Computed values

## cyclo[CH(SiH₃)CHCHCHCH]* → cyclo[CH(SiH₂)CHCHCHCH]* + H* on Si-terminated tetragonal MoSi₂(112)
harmonic transition-state theory on r2SCAN+rVV10//rev-vdW-DF2 results
remark: the same calculation in rev-vdW-DF2 missed its lab check on barriers
log10 of the forward rate coefficient in s⁻¹ at 200 °C: -0.4
log10 of the forward rate coefficient in s⁻¹ at 300 °C: 1.7
log10 of the forward rate coefficient in s⁻¹ at 400 °C: 3.1
reactive sticking coefficient at 300 °C (log10): -1.5

## CH₂C(CH₂)CH₂O* + O* → CH₂C(CH₂)CHO* + OH* step on the (0001) surface of Ru
harmonic transition-state theory on optB88-vdW//rev-vdW-DF2 results
remark: the same calculation in rev-vdW-DF2 missed its lab check on barriers
log₁₀(k1/s⁻¹), forward step, per site with θ = 1 for each adsorbed reactant, T = 200 °C: -2.2
log₁₀(k1/s⁻¹), forward step, per site with θ = 1 for each adsorbed reactant, T = 300 °C: 0.5
log₁₀(k1/s⁻¹), forward step, per site with θ = 1 for each adsorbed reactant, T = 400 °C: 2.4
log10 kb (s⁻¹ per site, unit coverages) at 300 °C: 2.5

## surface reaction POF₃_ads → PF₃_ads + O_ads on single-crystal Mo(110)
harmonic transition-state theory on rev-vdW-DF2 results
remark: this method missed its lab check on barriers
log10 of the forward rate coefficient in s⁻¹ at 200 °C: 12.1
log10 of the forward rate coefficient in s⁻¹ at 300 °C: 12.2
log10 of the forward rate coefficient in s⁻¹ at 400 °C: 12.2
log10 kb (s⁻¹ per site, unit coverages) at 300 °C: 0.7
reactive sticking coefficient at 300 °C (log10): 0.0

## CHCHCO* + O* → CCHCO* + OH* step on the (111) surface of Ni
harmonic transition-state theory on rev-vdW-DF2 results
remark: this method missed its lab check on barriers
log₁₀(k1/s⁻¹), forward step, per site with θ = 1 for each adsorbed reactant, T = 200 °C: 0.1
log₁₀(k1/s⁻¹), forward step, per site with θ = 1 for each adsorbed reactant, T = 300 °C: 2.4
log₁₀(k1/s⁻¹), forward step, per site with θ = 1 for each adsorbed reactant, T = 400 °C: 4.0
log10 kb (s⁻¹ per site, unit coverages) at 300 °C: 4.8

## cleavage of bromine from surface-bound SiBrN(CH₃)₂, with SiN(CH₃)₂ and Br both staying adsorbed, on NbSi₂(10-12) terminated by silicon
harmonic transition-state theory on optB88-vdW//rev-vdW-DF2 results
remark: the same calculation in rev-vdW-DF2 missed its lab check on barriers
log10 of the forward rate coefficient in s⁻¹ at 200 °C: 7.3
log10 of the forward rate coefficient in s⁻¹ at 300 °C: 8.4
log10 of the forward rate coefficient in s⁻¹ at 400 °C: 9.2
log10 kb (s⁻¹ per site, unit coverages) at 300 °C: 3.7

## the reaction CH2CH* + O* → C2H2* + OH* on Ir(111)
harmonic transition-state theory on r2SCAN+rVV10//rev-vdW-DF2 results
remark: the same calculation in rev-vdW-DF2 missed its lab check on barriers
log₁₀(k1/s⁻¹), forward step, per site with θ = 1 for each adsorbed reactant, T = 200 °C: 0.4
log₁₀(k1/s⁻¹), forward step, per site with θ = 1 for each adsorbed reactant, T = 300 °C: 2.7
log₁₀(k1/s⁻¹), forward step, per site with θ = 1 for each adsorbed reactant, T = 400 °C: 4.4
log10 kb (s⁻¹ per site, unit coverages) at 300 °C: 0.8

## reaction Zr(Cp)* → Zr* + (Cp)* on Si-terminated ZrSi2(021) (axes c < a < b)
harmonic transition-state theory on rev-vdW-DF2 results
remark: this method missed its lab check on barriers; the saddle has no imaginary mode on a rigid slab; the surface itself rearranges; DFT didn't follow the whole path
log10 of the forward rate coefficient in s⁻¹ at 200 °C: -19.2
log10 of the forward rate coefficient in s⁻¹ at 300 °C: -13.7
log10 of the forward rate coefficient in s⁻¹ at 400 °C: -9.9
log10 kb (s⁻¹ per site, unit coverages) at 300 °C: 2.8

## reaction BC* → B* + C* on Ru/Si-terminated CsCl-type RuSi(110)
harmonic transition-state theory on rev-vdW-DF2 results
remark: this method missed its lab check on barriers; the surface itself rearranges
log10 of the forward rate coefficient in s⁻¹ at 200 °C: -0.2
log10 of the forward rate coefficient in s⁻¹ at 300 °C: 2.1
log10 of the forward rate coefficient in s⁻¹ at 400 °C: 3.8

## H elimination from adsorbed cyclo[CH(SiH₃)CHCHCHCH] to adsorbed cyclo[CH(SiH₂)CHCHCHCH] plus adsorbed H on the Si-terminated CoSi₂(111) surface
harmonic transition-state theory on optB88-vdW//rev-vdW-DF2 results
remark: the same calculation in rev-vdW-DF2 missed its lab check on barriers; DFT didn't follow the whole path
log10 of the forward rate coefficient in s⁻¹ at 200 °C: 5.0
log10 of the forward rate coefficient in s⁻¹ at 300 °C: 6.4
log10 of the forward rate coefficient in s⁻¹ at 400 °C: 7.4
log10 kb (s⁻¹ per site, unit coverages) at 300 °C: 1.8
reactive sticking coefficient at 300 °C (log10): -5.2

## dissociation of adsorbed TiF₂ into adsorbed TiF and F on the N/Ti-terminated TiN(100) surface
harmonic transition-state theory on RPBE//rev-vdW-DF2 results
log10 of the forward rate coefficient in s⁻¹ at 200 °C: -0.5
log10 of the forward rate coefficient in s⁻¹ at 300 °C: 1.9
log10 of the forward rate coefficient in s⁻¹ at 400 °C: 3.7
log10 kb (s⁻¹ per site, unit coverages) at 300 °C: 11.9

## surface reaction CH₂NH₂_ads → CH₂NH_ads + H_ads on single-crystal W(110)
harmonic transition-state theory on optB88-vdW//rev-vdW-DF2 results
remark: the same calculation in rev-vdW-DF2 missed its lab check on barriers
log10 of the forward rate coefficient in s⁻¹ at 200 °C: 3.7
log10 of the forward rate coefficient in s⁻¹ at 300 °C: 5.4
log10 of the forward rate coefficient in s⁻¹ at 400 °C: 6.5
log10 kb (s⁻¹ per site, unit coverages) at 300 °C: -3.3

## cleavage of chlorine from surface-bound AlClI, with AlI and Cl both staying adsorbed, on Al₃Ta(110) terminated by aluminum
harmonic transition-state theory on RPBE//rev-vdW-DF2 results
log10 of the forward rate coefficient in s⁻¹ at 200 °C: 7.0
log10 of the forward rate coefficient in s⁻¹ at 300 °C: 7.9
log10 of the forward rate coefficient in s⁻¹ at 400 °C: 8.6